Computed values

| Compound | Space group | System | Theory | Remark | Result |
|---|---|---|---|---|---|
| BeHgGe2As4 | I-42m | - | PBEsol | - | lowest optical phonon at the zone centre (negative if imaginary) 48.47 cm⁻¹ |
| Mg-Pd-Zn compound MgPdZn₂ | I4/mmm | - | HSE06 | without LO-TO splitting | top optical phonon 276 cm⁻¹ |
| ordered Ga₀.₄Al₀.₆P₀.₈As₀.₂ | Imm2 | - | HSE06 | - | lattice constant a 3.899 Å; lattice constant b 3.899 Å; lattice constant c 27.55 Å; density 3.324 g/cm³; mean distance to the nearest neighbour 2.380 Å; shortest distance from P to its first shell of neighbours 2.373 Å |
| La₂AsSe | R3̄m | - | PBEsol | - | volume 28 Å³ per atom |
| Hf2ZrVN2 | Pm | on the lattice of Hf2TiVN2 | PBEsol+DMFT | - | largest lasting moment of a d shell in the paramagnet 0.224 μB; largest instantaneous moment of a d shell 1.838 μB; mass enhancement of the quasiparticles 1.154 |
| MgGa2S3Se | P1 | - | AM05 | - | computed smallest direct gap 2.459 eV |
| ordered In₀.₂Ga₀.₆Al₀.₂N | R3m | under biaxial strain of +1.6% in the (0001) plane | PET-OMat-S (machine-learned potential) | - | energy relative to the unstrained cell 6.856 meV/atom; mean in-plane stress, positive in tension 5.412 GPa |
| In-Pd-Ni compound In₂PdNi | P4/mmm | shear strain of +6.75% between the [001] and [100] directions | r2SCAN | without LO-TO splitting | top optical phonon 209 cm⁻¹ |
| KAgZn₃O₄ (potassium silver zinc oxide) | Cm | - | PBEsol | without LO-TO splitting | top optical phonon 580 cm⁻¹ |
| ordered Cd₀.₂₅Hg₀.₅Mg₀.₂₅S₀.₂₅Se₀.₇₅ | Pm | - | PET-OMat-S (machine-learned potential) | - | volume 29 Å³ per atom |
| CaAgRhH₆ (calcium silver rhodium hydride) | F4̄3m | uniaxial strain ε = +0.75% along [001] | r2SCAN | - | static permittivity 11 |
| ordered MnAl₀.₅In₁.₅ | Fmmm | - | HSE06 | - | Poisson's ratio (Hill average) 0.224; longitudinal speed of sound in a polycrystal 3.847 km/s; transverse speed of sound in a polycrystal 2.295 km/s; elastic Debye temperature 267.4 K |
| TlHBr₂ | I4/mcm | - | rVV10 | - | volume 28 Å³ per atom |
| BaO2 | Immm | - | PBEsol | - | lowest optical phonon at the zone centre (negative if imaginary) 89.10 cm⁻¹ |
| MgBe₃Se₄ (magnesium beryllium selenide) | P4̄3m | - | PBEsol | - | energy of formation -0.8 eV per atom |
| Ca₂BiInS₅ (calcium bismuth indium sulfide) | Cmc2₁ | - | r2SCAN+rVV10 | - | energy of formation -1.4 eV per atom |